HfZn8Ge7Te8O48 [P312] | r²SCANh | magnetization M: 0.0 μB per atom
CaHg2Te3 [Cc] | G0W0 with spin-orbit coupling | calculated E_g: 1.2 eV